Calculated properties

O(2×1)/Mo(110) with threefold-hollow adsorption at θ_O = 0.5, surface Mo atom (bonded to O and 10 Mo, and to O of the adsorbate; 1.1 Å below the adsorbate-free surface's top heavy atom) beside intact adsorbed H2O, surface concentration Γ = 0.89 nm⁻² by r2SCAN ΔSCF on r2SCAN+rVV10 geometries -> EB(Mo 3d5/2) (EF = 0, calibrated to one experimental line) 228.16 eV, Mo 3d5/2 CLS relative to the substrate component 0.26 eV, Mo 3d5/2 BE shift from the substrate line (initial-state part only) 0.42 eV, relaxation contribution to the Mo 3d5/2 chemical shift with respect to the substrate peak -0.16 eV